Computed values

Task: estimate the transition-state theory with Eckart tunneling on PW6B95-D3(BJ)//ωB97X-D3(BJ) result for the gas-phase reaction Hf(CH3)2Cp2 + HOSiH2OSiH2OH → Hf(OSiH2OSiH2OH)(CH3)Cp2 + CH4 (path: direct proton transfer from the second OH; second reactant: a molecular model of a pair of neighbouring silanols; surface modeled: silica) (remark: not checked against measurements).
Answer: log10 k at 100 °C (high-pressure limit, k in cm³ molecule⁻¹ s⁻¹) -17.9, log10 k at 200 °C (high-pressure limit, k in cm³ molecule⁻¹ s⁻¹) -17.9, log10 k at 300 °C (high-pressure limit, k in cm³ molecule⁻¹ s⁻¹) -17.9 and log10 k at 400 °C (high-pressure limit, k in cm³ molecule⁻¹ s⁻¹) -17.8

Q: What does transition-state theory with Eckart tunneling on r2SCAN-D4//ωB97X-D3(BJ) give for the protolytic elimination of CH3OH from Si(NH2)3(OCH3) + NH3 to form Si(NH2)4 in the gas phase (remark: the same calculation in ωB97M-V missed its lab check on rates)?
A: The log10 k at 100 °C (high-pressure limit, k in cm³ molecule⁻¹ s⁻¹) is -29.1, the log10 k at 200 °C (high-pressure limit, k in cm³ molecule⁻¹ s⁻¹) is -26.0, the log10 k at 300 °C (high-pressure limit, k in cm³ molecule⁻¹ s⁻¹) is -24.0 and the log10 k at 400 °C (high-pressure limit, k in cm³ molecule⁻¹ s⁻¹) is -22.5.

Task: estimate the transition-state theory with Eckart tunneling on CCSD(T)//ωB97X-D3(BJ) result for the gas-phase protolysis Al(CH3CH(CH3)O)(CH3)F + HF → Al(CH3CH(CH3)O)F2 + CH4 (remark: the same calculation in ωB97M-V missed its lab check on rates; overstated, as the saddle lies below the reactants).
Answer: log10 k at 100 °C (high-pressure limit, k in cm³ molecule⁻¹ s⁻¹) -12.2, log10 k at 200 °C (high-pressure limit, k in cm³ molecule⁻¹ s⁻¹) -12.4, log10 k at 300 °C (high-pressure limit, k in cm³ molecule⁻¹ s⁻¹) -12.5 and log10 k at 400 °C (high-pressure limit, k in cm³ molecule⁻¹ s⁻¹) -12.5

Task: estimate the transition-state theory with Eckart tunneling on PBE0-D3(BJ)//ωB97X-D3(BJ) result for the gas-phase protolysis MoH2Cp2 + CH3CH(CH3)OH → MoH(CH3CH(CH3)O)Cp2 + H2 (remark: the same calculation in ωB97M-V missed its lab check on rates).
Answer: log10 k at 100 °C (high-pressure limit, k in cm³ molecule⁻¹ s⁻¹) -45.6, log10 k at 200 °C (high-pressure limit, k in cm³ molecule⁻¹ s⁻¹) -39.3, log10 k at 300 °C (high-pressure limit, k in cm³ molecule⁻¹ s⁻¹) -35.0 and log10 k at 400 °C (high-pressure limit, k in cm³ molecule⁻¹ s⁻¹) -32.0

Task: estimate the transition-state theory with Eckart tunneling on PW6B95-D3(BJ)//ωB97X-D3(BJ) result for the protolytic elimination of HCl from BCl2NH2 + NH3 to form BCl(NH2)2 in the gas phase (remark: the same calculation in ωB97M-V missed its lab check on rates).
Answer: log10 k at 100 °C (high-pressure limit, k in cm³ molecule⁻¹ s⁻¹) -18.9, log10 k at 200 °C (high-pressure limit, k in cm³ molecule⁻¹ s⁻¹) -17.7, log10 k at 300 °C (high-pressure limit, k in cm³ molecule⁻¹ s⁻¹) -16.8 and log10 k at 400 °C (high-pressure limit, k in cm³ molecule⁻¹ s⁻¹) -16.2

Task: estimate the transition-state theory with Eckart tunneling on r2SCAN-D4//ωB97X-D3(BJ) result for the gas-phase reaction Hf(MeCp)2(CH3)2 + cyclo[NHSiH2NHSiH2] → Hf(NHSiH2NHSiH2CH3)(MeCp)2(CH3) (second reactant: a molecular model of a silazane ring of two Si; surface modeled: silicon nitride) (remark: not checked against measurements; a structure keeps a stray imaginary mode).
Answer: log10 k at 100 °C (high-pressure limit, k in cm³ molecule⁻¹ s⁻¹) -25.5, log10 k at 200 °C (high-pressure limit, k in cm³ molecule⁻¹ s⁻¹) -23.8, log10 k at 300 °C (high-pressure limit, k in cm³ molecule⁻¹ s⁻¹) -22.7 and log10 k at 400 °C (high-pressure limit, k in cm³ molecule⁻¹ s⁻¹) -21.9

Q: What does transition-state theory with Eckart tunneling on ωB97M-V//ωB97X-D3(BJ) give for the gas-phase oxidative addition Ru(Me-amd)2(CO) + CH3CH2I → Ru(Me-amd)2(C2H5)I(CO) (Me-amd: N,N'-dimethylacetamidinate) (remark: this method missed its lab check on rates; may be far slower at low pressure; backside and radical paths weren't searched)?
A: The log10 k at 100 °C (high-pressure limit, k in cm³ molecule⁻¹ s⁻¹) is -25.3, the log10 k at 200 °C (high-pressure limit, k in cm³ molecule⁻¹ s⁻¹) is -23.4, the log10 k at 300 °C (high-pressure limit, k in cm³ molecule⁻¹ s⁻¹) is -22.0 and the log10 k at 400 °C (high-pressure limit, k in cm³ molecule⁻¹ s⁻¹) is -21.1.

Q: What does transition-state theory with Eckart tunneling on r2SCAN-D4//ωB97X-D3(BJ) give for the gas-phase oxidative addition RhH(CO)3 + CH3OH → RhH2(CH3O)(CO)3 (remark: the same calculation in ωB97M-V missed its lab check on rates; may be far slower at low pressure)?
A: The log10 k at 100 °C (high-pressure limit, k in cm³ molecule⁻¹ s⁻¹) is -31.8, the log10 k at 200 °C (high-pressure limit, k in cm³ molecule⁻¹ s⁻¹) is -28.2, the log10 k at 300 °C (high-pressure limit, k in cm³ molecule⁻¹ s⁻¹) is -25.8 and the log10 k at 400 °C (high-pressure limit, k in cm³ molecule⁻¹ s⁻¹) is -24.0.